Calculated properties

HISS gives ZrNbMn4 (P-3m1) (remark: doubtful: the cells may be in different spin or electronic states, so their differences needn't come from the stated change) an atomic volume of 18.3 Å³ per atom.
HSEsol predicts that Co7 Rh3 (No. 187) has an electronic DOS in a window of about ±0.4 eV centered on the Fermi energy of 0.424 states/eV per atom, a near-E_F spin polarization of -34.28 % and a largest single-site spin moment (m_max) of 2.160 Bohr magnetons.
r²SCAN predicts that Se_P in ordered ScP0.5As0.5 (No. 166) (1 in 13) has a cell length a of 3.819 angstrom, a lattice constant c of 18.72 angstrom, an average nearest-neighbor distance at the 6-coordinate dopant site of 2.761 angstrom and a change in cell volume per atom of 0.319 %.
r²SCAN predicts that Mn_Pt in Cu3Au-type TiPt3 (1 in 24) has a cell length a of 3.918 angstrom, an average nearest-neighbor distance at the 12-coordinate dopant site of 2.753 angstrom and a change in cell volume per atom of -0.260 %.
r²SCAN predicts that the (110) surface of Ir3Rh5 (P4/mmm) (7.6 Å film) has an electronic DOS in a window of about ±0.2 eV centered on the Fermi energy of 1.705 states/eV per atom.
PBEsol+DMFT gives Zn_Mn (14-fold site) in Fe4 Mn8 Y1 (No. 71) (1 in 16) a largest local d moment surviving at long times in the paramagnet of 1.557 Bohr magnetons and a max. instantaneous d moment of 2.497 Bohr magnetons.
r²SCAN predicts that the (010) surface of W2MoVO8 (Cmm2) (10.2 Å film) has an electronic DOS in a window of about ±0.2 eV centered on the Fermi energy of 0.246 states/eV per atom, a near-E_F spin polarization of -0.57 % and a largest single-site spin moment (m_max) of 1.496 Bohr magnetons.
LDA predicts that Hf3TiBr10I2 (Cm) has a magnetization M of 0.06 Bohr magnetons per atom.
r2SCAN+rVV10 gives Ni_Al× (4-fold site) in Al6 Ni1 Zn2 (No. 157) (27-atom cell) an electronic DOS in a window of about ±0.4 eV centered on the Fermi energy of 0.347 states/eV per atom.
PBEsol predicts that O_F in F6 Li1 W1 (No. 225) (1 in 24) has an electronic DOS in a window of about ±0.4 eV centered on the Fermi energy of 0.824 states/eV per atom.
HSE12 predicts that the (100) surface of RhAsP (P21) (16.2 Å film) has a theoretical E_gap of 0.37 eV.
r²SCAN predicts that V_O× (site 2 of 3) in a sheet of As2 O3 (20-atom cell) has an electron affinity χ of 2.47 eV.
r2SCAN+SOC gives ordered Ga0.5Al0.5As0.25Sb0.75 (No. 156) an electronic DOS in a window of about ±0.4 eV centered on the Fermi energy of 0.033 states/eV per atom.
r²SCAN predicts that the (100) facet of Pd3 W1 (No. 139) (3.8 Å film) (remark: doubtful) has an electronic DOS in a window of about ±0.2 eV centered on the Fermi energy of 0.985 states/eV per atom.
r²SCAN predicts that the (100) surface of MgZn4Se5 (I-4) (4.5 Å film) has an electron affinity χ of 3.70 eV.
HSE06 gives Pb_In (6-fold site) in Cs1 In3 (No. 22) (1 in 18) a substitution energy E_sub of 0.38 eV.
N12-SX predicts that the (100) facet of As1 Ba1 F1 Mg1 (No. 129) (10.9 Å film) has an IP of 3.89 eV.
SevenNet-l3i5 (machine-learned potential) predicts that Ge1 Mg1 O8 Si2 Zn1 (No. 8) has a heat of formation of -2.20 eV per atom.
LDA predicts that the (110) facet of ordered Ge0.25Si0.75 (No. 122) (15.5 Å film, hydrogen-capped) has an electron affinity χ of 3.87 eV.
r²SCAN gives the (001) facet of Ge1 Ni1 Ta1 (No. 62) (14.2 Å film) an E_surf of 2.60 J m-2.
BEEF-vdW gives a neutral Ba vacancy in Ba2Pd6SnP (R-3m) (30-atom cell, from the pure elements) (remark: doubtful: it includes the strain energy of another functional's geometry) a defect formation energy of 3.27 eV.
LDA gives Co substituting for Ru (site 5 of 7) in Ru7Rh2Ni (P3m1) (14.3% Co) an electronic DOS in a window of about ±0.4 eV centered on the Fermi energy of 1.118 states/eV per atom, a near-E_F spin polarization of -0.72 %, a net magnetic moment of the simulation cell (spin only) of 1.561 Bohr magnetons and a largest single-site spin moment (m_max) of 1.284 Bohr magnetons.
rMGGAC gives S_Cl (site 2 of 2) in Cl1 Rb1 (No. 160) (12.5% S) (remark: doubtful: differences from other cells or methods may come from unequal k-meshes, smearings or other settings) a largest single-site spin moment (m_max) of 0.526 Bohr magnetons.
r2SCAN+rVV10 gives the (110) facet of Au1 Sb1 Sr2 (No. 225) (13.7 Å film) an electron affinity χ of 2.75 eV.